First-principles data

* tetragonal yttrium oxide chloride (P4/nmm), neutral V_{Y} center, supercell of 24 atoms: SCAN net spin moment of the cell 3 μB, largest spin moment on one atom 0.518 μB
* CuInF4 (C2/m), Ti substituting for In, 1 in 5: PBEsol (remark: doubtful) net spin moment of the cell 0.481 μB, largest spin moment on one atom 0.407 μB
* BeF2 (P6222), Sb substituting for Be, 1 in 9: PBE net spin moment of the cell 1 μB, largest spin moment on one atom 0.386 μB
* Na4Cl3Br (Immm), Se substituting for Cl (site 1 of 2), under -0.75% of biaxial strain in the (100) plane, 16.7% Se: PBE net spin moment of the cell 1 μB, largest spin moment on one atom 0.340 μB
* trigonal indium monoarsenide (P3m1), neutral V_{In} center, supercell of 36 atoms: LDA (remark: doubtful: the moment doesn't fit the electron count, so bands are partly filled on this k-mesh) net spin moment of the cell 0.871 μB, largest spin moment on one atom 0.095 μB
* MgZnSn4O10 (Amm2), Ga substituting for Sn (site 1 of 2), 1 in 12: PBE+D3(BJ) (remark: doubtful) net spin moment of the cell 0.998 μB
* orthorhombic caesium triiodide (Pnma), Te_{I} center (4-fold site), Te doping level: 8.33%: LDA net spin moment of the cell 0.999 μB, largest spin moment on one atom 0.203 μB
* alpha-trisilicon tetranitride, C_{N} center (site 4 of 4), 1/16 substitution: LDA net spin moment of the cell 1 μB, largest spin moment on one atom 0.547 μB
* H4AsF (P63mc), O substituting for F, 1 in 6: PBE net spin moment of the cell 1 μB
* trigonal InGa₃Se₂S₂ (P3m1), Pb_{In} center, 1/4 substitution: LDA (remark: doubtful: the moment doesn't fit the electron count, so bands are partly filled on this k-mesh) net spin moment of the cell 0.687 μB, largest spin moment on one atom 0.210 μB
* orthorhombic WMoSe₄ (Pmma), neutral Mo_{Se} center (next to 2 Mo and 1 W), supercell of 24 atoms: LDA net spin moment of the cell 1.999 μB, largest spin moment on one atom 1.420 μB
* trigonal TiSiC₂ (P3m1), P_{C} center (site 6 of 6), 1/18 substitution: PBEsol (remark: doubtful) net spin moment of the cell 1 μB